Simulation summary

| Formula | Symmetry | Case | Theory | Remark | Energy of substitution [eV] |
|---|---|---|---|---|---|
| Ga$_7$As$_4$Sb$_3$ | R3 | Se substitutional on As (Se$_{\mathrm{As}}$) (site 2 of 2), 1 of 8 replaced | DFT-PBE | doubtful | -0.16 |
| zinc tungsten oxide | P2/c | Cu substitutional on Zn (Cu$_{\mathrm{Zn}}$), 1 of 4 replaced | DFT-PBE | - | 2.23 |
| α-trisilicon tetranitride | - | O substitutional on N (O$_{\mathrm{N}}$) (site 3 of 4), 1 of 16 replaced | DFT (LDA) | doubtful: it includes the strain energy of another functional's geometry | 1.14 |
| YScAlN3 | P1 | Zr substituting for Sc (site 2 of 2), 1 in 4 | DFT-PBEsol | doubtful: it relaxed to a cell whose proportions differ from the given one's by over 8% | 0.11 |